When Te substituting for Se (site 1 of 2) in Pd3AgSe6 (space group R3) (1 in 24) is calculated with PET-OMAD-S (machine-learned potential), the substitution energy E_sub is 0.06 eV.

When a substitutional Zn impurity at the Zr site in ZrCo2Si2 (space group I4/mmm) (1 in 5) is calculated with PET-MAD-S 1.6 (machine-learned potential), the substitution energy E_sub is 3.78 eV.

When a substitutional Ge impurity at the Sb site in Sb2STe2 (space group R-3m) (1 in 14) is calculated with HSE06+D3(BJ) (remark: doubtful: it includes the strain energy of another functional's geometry), the substitution energy E_sub is 0.49 eV.

When a substitutional Ag impurity at the W site in orthorhombic tungsten phosphide (1 in 16) is calculated with OFR2 (remark: doubtful: it includes the strain energy of another functional's geometry), the substitution energy E_sub is 1.98 eV.

We ran SCAN+rVV10 on a substitutional Hf impurity at the Bi site in BiInNa2I6 (space group R3) (1 in 4) (remark: doubtful: it includes the strain energy of another functional's geometry) and found that its substitution energy E_sub is -1.27 eV.

We ran DFT-r2SCAN on a substitutional Pt impurity at the Pd site in Al8Pd4Sr (space group C2/m) (1 in 8) and found that its substitution energy E_sub is -0.54 eV.

We ran DFT-HSE06 on a substitutional Se impurity at the Te site (next to 3 Cd and 1 Zn) in ZnCd5Te6 (space group I222) (1 in 12) (remark: doubtful: it includes the strain energy of another functional's geometry) and found that its substitution energy E_sub is -0.26 eV.

When a substitutional Ru impurity at the Zn site in ordered chalcopyrite zinc tin phosphide (1 in 8) is calculated with PET-MAD-S 1.6 (machine-learned potential), the substitution energy E_sub is 1.40 eV.